Calculated properties

PbHgS2 [R-3m], on the lattice of CdHgS2; DFT-LDA; avg. NN distance r$_{NN}$ 2.655 angstrom; average Pb-site bond length (6 nearest neighbors) 2.761 angstrom
HfCdZnGeO$_6$ [R3, rhombohedral], under biaxial strain of +2.25% in the (0001) plane, other dimensions fixed; DFT (PBE); avg. NN distance r$_{NN}$ 2.021 angstrom; shortest bond length from O to its first coordination sphere 1.952 angstrom; distance from O to its farthest first-shell neighbor 2.223 angstrom
Ga$_2$BiN$_3$ [P3m1, trigonal], cell parameters taken from InGa$_2$N$_3$; DFT (PBE); avg. NN distance r$_{NN}$ 1.976 angstrom; average Bi-site bond length (4 nearest neighbors) 2.278 angstrom
ThB6 [Pm-3m], +1.6% biaxial strain in the (001) plane, other dimensions held; DFT (r2SCAN); avg. NN distance r$_{NN}$ 1.844 angstrom; shortest bond length from B to its first coordination sphere 1.628 angstrom; distance from B to its farthest first-shell neighbor 1.784 angstrom
PtHfSi$_2$ [Pmmm, orthorhombic], cell parameters taken from TiPtSi$_2$; DFT (PBEsol); avg. NN distance r$_{NN}$ 2.599 angstrom; average Hf-site bond length (12 nearest neighbors) 2.717 angstrom
PbO, nanosheet, biaxial in-plane strain ε = +3%; DFT (PBE); avg. NN distance r$_{NN}$ 2.380 angstrom; geometric thickness (center to center of the outermost atoms) 2.296 angstrom; shortest bond length from Pb to its first coordination sphere 2.380 angstrom; distance from Pb to its farthest first-shell neighbor 2.380 angstrom
Sn$_2$PbBaO$_6$ [I$\bar{4}$2m, tetragonal], under biaxial strain of +3% in the (001) plane, other dimensions fixed; DFT (PBE); avg. NN distance r$_{NN}$ 2.258 angstrom; shortest bond length from O to its first coordination sphere 2.102 angstrom; distance from O to its farthest first-shell neighbor 2.153 angstrom
RuCo3Si8 [R-3m], +2.4% uniaxial strain along [1-100], other dimensions held; DFT (PBE); avg. NN distance r$_{NN}$ 2.327 angstrom; shortest bond length from Co to its first coordination sphere 2.275 angstrom; distance from Co to its farthest first-shell neighbor 2.371 angstrom
SiGe [Pmna, orthorhombic], under +4.5% shear between [100] and [010]; DFT (PBE); avg. NN distance r$_{NN}$ 2.404 angstrom; shortest bond length from Ge to its first coordination sphere 2.433 angstrom; distance from Ge to its farthest first-shell neighbor 2.484 angstrom
trigonal Te [P3221], +1% uniaxial strain along [1-100]; PBE+D3(BJ) (remark: doubtful); avg. NN distance r$_{NN}$ 2.911 angstrom; shortest bond length from Te to its first coordination sphere 2.910 angstrom; distance from Te to its farthest first-shell neighbor 2.913 angstrom
W$_7$VN$_8$ [P3m1, trigonal], under uniaxial strain of +1.5% in the [0001] direction, other dimensions fixed; DFT (PBEsol); avg. NN distance r$_{NN}$ 2.144 angstrom; shortest bond length from W to its first coordination sphere 2.144 angstrom; distance from W to its farthest first-shell neighbor 2.223 angstrom
CuTe, nanosheet, biaxial in-plane strain ε = +0.5%; DFT (PBEsol); avg. NN distance r$_{NN}$ 2.578 angstrom; geometric thickness (center to center of the outermost atoms) 3.796 angstrom; shortest bond length from Cu to its first coordination sphere 2.578 angstrom; distance from Cu to its farthest first-shell neighbor 2.685 angstrom
GaAu$_4$La$_2$Sb [R$\bar{3}$m, rhombohedral], under biaxial strain of +2.4% in the (10$\bar{1}$0) plane, other dimensions fixed; DFT (PBEsol); avg. NN distance r$_{NN}$ 2.933 angstrom; shortest bond length from La to its first coordination sphere 2.985 angstrom; distance from La to its farthest first-shell neighbor 3.669 angstrom
AlTi$_6$N$_7$ [C2/m, monoclinic], cell parameters taken from Ga$_6$AlN$_7$; DFT (PBE); avg. NN distance r$_{NN}$ 2.073 angstrom; average Ti-site bond length (6 nearest neighbors) 2.132 angstrom
Ni$_5$CoIr$_2$Si$_8$ [Pm, monoclinic], under biaxial strain of +4.5% in the (001) plane, other dimensions fixed; DFT (PBE); avg. NN distance r$_{NN}$ 2.359 angstrom; shortest bond length from Si to its first coordination sphere 2.322 angstrom; distance from Si to its farthest first-shell neighbor 2.875 angstrom
NiTiZr$_2$Si$_4$ [Pm, monoclinic], under uniaxial strain of -3% in the [010] direction, other dimensions fixed; DFT (PBE); avg. NN distance r$_{NN}$ 2.478 angstrom; shortest bond length from Zr to its first coordination sphere 2.666 angstrom; distance from Zr to its farthest first-shell neighbor 3.479 angstrom
TiHfSe$_{10}$, nanosheet; DFT-LDA; avg. NN distance r$_{NN}$ 2.514 angstrom; geometric thickness (center to center of the outermost atoms) 4.840 angstrom; unit-cell parameter a 3.570 angstrom; unit cell dimension b 12.03 angstrom; average Ti-site bond length (8 nearest neighbors) 2.595 angstrom
PtS$_2$, nanosheet; DFT (PBEsol); avg. NN distance r$_{NN}$ 2.378 angstrom; geometric thickness (center to center of the outermost atoms) 2.442 angstrom; unit-cell parameter a 3.535 angstrom; average S-site bond length (3 nearest neighbors) 2.378 angstrom
Ga$_2$FeCr [P4/mmm, tetragonal], under uniaxial strain of +2.4% in the [110] direction, other dimensions fixed; DFT (PBE); avg. NN distance r$_{NN}$ 2.553 angstrom; shortest bond length from Cr to its first coordination sphere 2.672 angstrom; distance from Cr to its farthest first-shell neighbor 3.016 angstrom
CuCoTa [Cmcm, orthorhombic], under +1.5% shear between [001] and [010]; DFT (PBEsol); avg. NN distance r$_{NN}$ 2.480 angstrom; shortest bond length from Cu to its first coordination sphere 2.325 angstrom; distance from Cu to its farthest first-shell neighbor 2.403 angstrom
Zn$_3$CdMg$_2$O$_6$ [P3m1, trigonal], under biaxial strain of +3% in the (0001) plane, other dimensions fixed; DFT (PBE); avg. NN distance r$_{NN}$ 2.041 angstrom; shortest bond length from Cd to its first coordination sphere 2.189 angstrom; distance from Cd to its farthest first-shell neighbor 2.307 angstrom
ZnMgO$_2$ [Pmn2$_1$, orthorhombic], cell parameters taken from CdZnO$_2$; DFT (PBE); avg. NN distance r$_{NN}$ 2.092 angstrom; average Mg-site bond length (4 nearest neighbors) 2.101 angstrom
Al$_3$InN$_4$ [P3m1, trigonal], under biaxial strain of -1.5% in the (0001) plane, other dimensions fixed; DFT (PBEsol); avg. NN distance r$_{NN}$ 1.900 angstrom; shortest bond length from In to its first coordination sphere 2.054 angstrom; distance from In to its farthest first-shell neighbor 2.165 angstrom
Hg2SeTe [P-4m2], +5.4% shear strain between [110] and [001]; DFT (PBE); avg. NN distance r$_{NN}$ 2.758 angstrom; shortest bond length from Te to its first coordination sphere 2.835 angstrom; distance from Te to its farthest first-shell neighbor 2.887 angstrom
corundum-type V2O3 [R-3c], +2% uniaxial strain along [1-100], other dimensions held; DFT (PBE); avg. NN distance r$_{NN}$ 1.980 angstrom; shortest bond length from O to its first coordination sphere 1.978 angstrom; distance from O to its farthest first-shell neighbor 2.066 angstrom
Zr$_3$Hf$_2$N$_5$ [I4/mmm, tetragonal], cell parameters taken from Hf$_2$Ti$_3$N$_5$; DFT (PBEsol); avg. NN distance r$_{NN}$ 2.157 angstrom; average Zr-site bond length (6 nearest neighbors) 2.177 angstrom
BeCl$_2$ [Ibam, orthorhombic], cell parameters taken from BeBr$_2$; r²SCAN+D3(BJ); avg. NN distance r$_{NN}$ 2.056 angstrom; average Cl-site bond length (2 nearest neighbors) 2.056 angstrom
TaSTe, nanosheet, biaxial in-plane strain ε = +1%; DFT (PBE); avg. NN distance r$_{NN}$ 2.597 angstrom; geometric thickness (center to center of the outermost atoms) 3.305 angstrom; shortest bond length from Ta to its first coordination sphere 2.484 angstrom; distance from Ta to its farthest first-shell neighbor 2.484 angstrom
Mg2NbTe2 [P63/mmc], on the lattice of Mg2SbTe2; PBE+D3(BJ); avg. NN distance r$_{NN}$ 2.742 angstrom; average Nb-site bond length (6 nearest neighbors) 2.926 angstrom
Nb$_3$W$_2$ [Fmmm, orthorhombic], under biaxial strain of +2% in the (001) plane, other dimensions fixed; DFT (PBEsol); avg. NN distance r$_{NN}$ 2.765 angstrom; shortest bond length from W to its first coordination sphere 2.703 angstrom; distance from W to its farthest first-shell neighbor 3.268 angstrom
InYN$_2$ [C2/m, monoclinic], under uniaxial strain of +2% in the [100] direction, other dimensions fixed; DFT (PBEsol); avg. NN distance r$_{NN}$ 2.360 angstrom; shortest bond length from Y to its first coordination sphere 2.342 angstrom; distance from Y to its farthest first-shell neighbor 2.465 angstrom
Hg4SSe2Te [Pm], on the lattice of Cd4SSe2Te; DFT (PBE); avg. NN distance r$_{NN}$ 2.646 angstrom; average Hg-site bond length (4 nearest neighbors) 2.706 angstrom